First-principles data

C8H6N2O2Se4 in P-1
functional: BEEF-vdW
computed band-gap energy: 0.96 eV

Ca2LuRuO6 in P4/mmm
functional: DFT (PBEsol)
computed band-gap energy: 0.00 eV

YZnAl in P6_3/mmc, in the unit cell of YZnSn
functional: HSE06 hybrid DFT
computed band-gap energy: 0.00 eV

Mg2Al2Se5 in P-3m1
functional: r2SCAN+D3(BJ)
computed band-gap energy: 1.90 eV